formula & case & theory & remark & result \\
\hline
single gas-phase pair of neutral Se and W atoms & energies in the center-of-mass system, classical scattering by the repulsive branch of the lowest state identified & scalar-relativistic ωB97M-V & not checked against measurements & momentum-transport cross section for collisions at 100 eV 4.80 Å²; momentum-transport cross section for collisions at 300 eV 3.07 Å²; momentum-transport cross section for collisions at 1000 eV 1.73 Å²; momentum-transport cross section for collisions at 3000 eV 0.967 Å² \\
single gas-phase pair of neutral Co and Mo atoms & energies in the center-of-mass system, classical scattering by the repulsive branch of the lowest state identified & scalar-relativistic ωB97M-V & not checked against measurements & momentum-transport cross section for collisions at 100 eV 3.58 Å²; momentum-transport cross section for collisions at 300 eV 2.34 Å²; momentum-transport cross section for collisions at 1000 eV 1.36 Å²; momentum-transport cross section for collisions at 3000 eV 0.726 Å² \\
single gas-phase pair of neutral Co and Ag atoms & energies in the center-of-mass system, classical scattering by the repulsive branch of the lowest state identified & scalar-relativistic PBE0 & not checked against measurements & momentum-transport cross section for collisions at 100 eV 4.13 Å²; momentum-transport cross section for collisions at 300 eV 2.55 Å²; momentum-transport cross section for collisions at 1000 eV 1.40 Å²; momentum-transport cross section for collisions at 3000 eV 0.765 Å² \\
single gas-phase pair of neutral He and Fe atoms & energies in the center-of-mass system, classical scattering by the repulsive branch of the lowest state identified & scalar-relativistic Hartree-Fock & not checked against measurements & momentum-transport cross section for collisions at 100 eV 1.19 Å²; momentum-transport cross section for collisions at 300 eV 0.558 Å²; momentum-transport cross section for collisions at 1000 eV 0.221 Å²; momentum-transport cross section for collisions at 3000 eV 0.0761 Å² \\
single gas-phase pair of neutral S and Os atoms & energies in the center-of-mass system, classical scattering by the repulsive branch of the lowest state identified & scalar-relativistic LDA & not checked against measurements & momentum-transport cross section for collisions at 100 eV 3.89 Å²; momentum-transport cross section for collisions at 300 eV 2.50 Å²; momentum-transport cross section for collisions at 1000 eV 1.35 Å²; momentum-transport cross section for collisions at 3000 eV 0.695 Å² \\
single gas-phase pair of neutral As and Tc atoms & energies in the center-of-mass system, classical scattering by the repulsive branch of the lowest state identified & scalar-relativistic MP2 & not checked against measurements; less sure, as one determinant describes the pair poorly & momentum-transport cross section for collisions at 100 eV 4.41 Å²; momentum-transport cross section for collisions at 300 eV 2.80 Å²; momentum-transport cross section for collisions at 1000 eV 1.50 Å²; momentum-transport cross section for collisions at 3000 eV 0.810 Å² \\
an isolated pair of neutral Ca and Cs atoms & lowest electronic state found, classical scattering by the repulsive part of the potential, by centre-of-mass energy & scalar-relativistic LDA & not checked against measurements & momentum-transport cross section for collisions at 100 eV 5.15 Å²; momentum-transport cross section for collisions at 300 eV 3.00 Å²; momentum-transport cross section for collisions at 1000 eV 1.48 Å²; momentum-transport cross section for collisions at 3000 eV 0.734 Å² \\
single gas-phase pair of neutral Zr and Xe atoms & energies in the center-of-mass system, classical scattering by the repulsive branch of the lowest state identified & scalar-relativistic r²SCAN & not checked against measurements & momentum-transport cross section for collisions at 100 eV 5.98 Å²; momentum-transport cross section for collisions at 300 eV 3.63 Å²; momentum-transport cross section for collisions at 1000 eV 1.93 Å²; momentum-transport cross section for collisions at 3000 eV 1.03 Å² \\
an isolated pair of neutral H and W atoms & lowest electronic state found, classical scattering by the repulsive part of the potential, by centre-of-mass energy & scalar-relativistic MP2 & not checked against measurements; less sure, as one determinant describes the pair poorly & momentum-transport cross section for collisions at 300 eV 0.579 Å²; momentum-transport cross section for collisions at 1000 eV 0.225 Å²; momentum-transport cross section for collisions at 3000 eV 0.0833 Å² \\
single gas-phase pair of neutral C and Co atoms & energies in the center-of-mass system, classical scattering by the repulsive branch of the lowest state identified & scalar-relativistic CCSD(T) & not checked against measurements & momentum-transport cross section for collisions at 100 eV 1.75 Å²; momentum-transport cross section for collisions at 300 eV 1.05 Å²; momentum-transport cross section for collisions at 1000 eV 0.498 Å²; momentum-transport cross section for collisions at 3000 eV 0.204 Å² \\
single gas-phase pair of neutral Cl and Pt atoms & energies in the center-of-mass system, classical scattering by the repulsive branch of the lowest state identified & scalar-relativistic PBE0 & not checked against measurements & momentum-transport cross section for collisions at 100 eV 4.05 Å²; momentum-transport cross section for collisions at 300 eV 2.60 Å²; momentum-transport cross section for collisions at 1000 eV 1.43 Å²; momentum-transport cross section for collisions at 3000 eV 0.736 Å² \\
single gas-phase pair of neutral Li and Ne atoms & energies in the center-of-mass system, classical scattering by the repulsive branch of the lowest state identified & scalar-relativistic Hartree-Fock & not checked against measurements & momentum-transport cross section for collisions at 100 eV 1.19 Å²; momentum-transport cross section for collisions at 300 eV 0.469 Å²; momentum-transport cross section for collisions at 1000 eV 0.150 Å²; momentum-transport cross section for collisions at 3000 eV 0.0455 Å² \\
single gas-phase pair of neutral Cr and Xe atoms & energies in the center-of-mass system, classical scattering by the repulsive branch of the lowest state identified & scalar-relativistic Hartree-Fock & not checked against measurements & momentum-transport cross section for collisions at 100 eV 4.95 Å²; momentum-transport cross section for collisions at 300 eV 2.97 Å²; momentum-transport cross section for collisions at 1000 eV 1.52 Å²; momentum-transport cross section for collisions at 3000 eV 0.785 Å² \\
an isolated pair of neutral Li and Sr atoms & lowest electronic state found, classical scattering by the repulsive part of the potential, by centre-of-mass energy & scalar-relativistic MP2 & not checked against measurements; less sure, as one determinant describes the pair poorly & momentum-transport cross section for collisions at 100 eV 2.16 Å²; momentum-transport cross section for collisions at 300 eV 1.04 Å²; momentum-transport cross section for collisions at 1000 eV 0.421 Å²; momentum-transport cross section for collisions at 3000 eV 0.152 Å² \\
an isolated pair of neutral Ga and Sr atoms & lowest electronic state found, classical scattering by the repulsive part of the potential, by centre-of-mass energy & scalar-relativistic ωB97M-V & not checked against measurements & momentum-transport cross section for collisions at 100 eV 4.33 Å²; momentum-transport cross section for collisions at 300 eV 2.58 Å²; momentum-transport cross section for collisions at 1000 eV 1.41 Å²; momentum-transport cross section for collisions at 3000 eV 0.744 Å² \\
single gas-phase pair of neutral N and K atoms & energies in the center-of-mass system, classical scattering by the repulsive branch of the lowest state identified & scalar-relativistic PBE0 & not checked against measurements & momentum-transport cross section for collisions at 100 eV 2.02 Å²; momentum-transport cross section for collisions at 300 eV 1.17 Å²; momentum-transport cross section for collisions at 1000 eV 0.499 Å²; momentum-transport cross section for collisions at 3000 eV 0.196 Å² \\